Simulation summary

| Crystal | Case | Functional | Remark | Result |
|---|---|---|---|---|
| amorphous Ga-Zn oxide (Ga:Zn = 5:1) | Ga atom (bonded to 5 O; 3.66 Å from the defect) at an O vacancy holding two H (charge +2; as one H on metal and a hydroxyl; the missing O was bonded to 3 Ga; nearest metals Ga at 1.8 Å, Ga at 2.0 Å, Ga at 2.2 Å, Ga at 3.1 Å and Zn at 3.6 Å) | r²SCAN | such values missed their lab check; a learned potential made the glass | ⁷¹Ga NMR quadrupolar coupling parameter C_Q -18.6 MHz; asymmetry ηQ of the quadrupole coupling tensor 0.56 |
| a-In-Ga-O (cation ratio In:Ga = 1:5) | Ga atom (bonded to 4 O; 3.02 Å from the defect) at an O vacancy holding one H (charge -1; as H on metal; the missing O was bonded to 3 Ga; nearest metals Ga at 1.7 Å, Ga at 1.8 Å, Ga at 2.2 Å, In at 3.2 Å and Ga at 3.4 Å) | HSE06 on r2SCAN geometries | such values missed their lab check; a learned potential made the glass; metals trap two of the electrons, and in HSE06 such forms are almost never as stable as charge +1 | ⁷¹Ga NMR quadrupolar coupling parameter C_Q 15.3 MHz |
| amorphous multicomponent oxide with In, Ga and Zn cations in a mole ratio of 1:4:1 | Ga atom (bonded to 4 O at 1.78 to 1.87 Å) (the lower in coupling of 2 such), defect-free, quenched sample 5 | HSE06 on r2SCAN geometries | such values missed their lab check; a learned potential made the glass | ⁷¹Ga NMR quadrupolar coupling parameter C_Q -22.0 MHz |
| amorphous Ga-Zn oxide (Ga:Zn = 2:1) | Ga atom (bonded to 4 O; 3.50 Å from the defect) at interstitial H (charge -1; as H on metal; nearest metals Ga at 1.6 Å, Ga at 3.3 Å, Ga at 3.4 Å, Ga at 3.5 Å and Ga at 3.5 Å) | LAK on r2SCAN geometries | such values missed their lab check; a learned potential made the glass; usually not the lowest form at this charge | ⁷¹Ga NMR quadrupolar coupling parameter C_Q 13.1 MHz |
| amorphous In-Ga oxide (In:Ga = 1:2) | Ga atom (bonded to 5 O at 1.83 to 2.32 Å), defect-free, quenched sample 6 | r²SCAN | such values missed their lab check; a learned potential made the glass | ⁷¹Ga NMR quadrupolar coupling parameter C_Q 26.5 MHz; asymmetry ηQ of the quadrupole coupling tensor 0.54 |